DFT results

At the DFT (PBEsol) level, Ba2MgCl4I2 (space group I4/mmm) (at 1.5 GPa) shows a directionally averaged hole effective mass (harmonic mean) of 1.152 m₀. According to DFT (PBEsol), CdZnSn2O6 (space group R3) has a directionally averaged hole effective mass (harmonic mean) of 2.376 m₀, a Hill shear modulus of 44.95 GPa, a polycrystalline Young's modulus (Hill) of 122.5 GPa, an elastic stiffness constant C<sub>11</sub> of 276.1 GPa and an elastic stiffness constant C<sub>12</sub> of 143.6 GPa. At the DFT (PBE) level, ordered In<sub>0.2</sub>Ga<sub>0.8</sub>N (space group R3m) (sheared by +4.5% between the [11-20] and [1-100] axes) shows a directionally averaged hole effective mass (harmonic mean) of 0.309 m₀, an energy difference ΔE with respect to the unstrained lattice of 7.833 meV atom⁻¹ and a shear stress σ<sub>s</sub> of 4.416 GPa. At the r2SCAN meta-GGA level, NbZr<sub>2</sub>AlO<sub>8</sub> (space group I-4) (under uniaxial strain of -3% in the [001] direction) (remark: doubtful) shows a directionally averaged hole effective mass (harmonic mean) of 1.308 m₀. According to DFT (PBEsol), Al<sub>2</sub>YLaO<sub>6</sub> (space group I-42m) ((100) in-plane biaxial strain of +1%) has a directionally averaged hole effective mass (harmonic mean) of 0.983 m₀, an energy difference ΔE with respect to the unstrained lattice of 2.789 meV atom⁻¹ and a mean in-plane normal stress in the tension-positive convention of 4.217 GPa. At the r2SCAN+rVV10 level, calcite CaCO<sub>3</sub> shows a directionally averaged hole effective mass (harmonic mean) of 2.730 m₀. At the DFT-LDA level, tetragonal ZrOS ((001) in-plane biaxial strain of +1.5%) shows a directionally averaged hole effective mass (harmonic mean) of 0.426 m₀, an energy difference ΔE with respect to the unstrained lattice of 6.560 meV atom⁻¹ and a mean in-plane normal stress in the tension-positive convention of 5.187 GPa. According to PBE+D3(BJ), Zn<sub>2</sub>CdS<sub>2</sub>Se (space group P3m1) ((0001) in-plane biaxial strain of +2.4%) has a directionally averaged hole effective mass (harmonic mean) of 0.335 m₀. According to DFT-LDA, GeSiN<sub>2</sub>O (space group Cm) ((100) in-plane biaxial strain of -0.75%) has a directionally averaged hole effective mass (harmonic mean) of 1.785 m₀. At the DFT-LDA level, WMo3S8 (space group Pmm2) shows a directionally averaged hole effective mass (harmonic mean) of 0.757 m₀. At the r2SCAN meta-GGA level, Zn6STe5 (space group P-4m2) shows a directionally averaged hole effective mass (harmonic mean) of 0.256 m₀. At the DFT (PBEsol) level, ordered Mg<sub>0.8</sub>Zn<sub>0.2</sub>O (space group R-3m) shows a directionally averaged hole effective mass (harmonic mean) of 1.241 m₀. According to mBJ, Pb2P2S7 (space group C2) (-1% uniaxial strain along [001]) has a directionally averaged hole effective mass (harmonic mean) of 1.169 m₀. According to LDA (VWN), Sc<sub>2</sub>Ge<sub>2</sub>S<sub>5</sub> (space group P-3m1) has a directionally averaged hole effective mass (harmonic mean) of 0.605 m₀. At the DFT (PBE) level, arsenopyrite (FeAsS) ((001) in-plane biaxial strain of -2.25%) (remark: doubtful) shows a directionally averaged hole effective mass (harmonic mean) of 1.486 m₀. According to r2SCAN meta-GGA, Mo<sub>3</sub>WS<sub>3</sub>Te<sub>5</sub> (space group Pm) ((001) in-plane biaxial strain of -1.6%) has a directionally averaged hole effective mass (harmonic mean) of 1.719 m₀.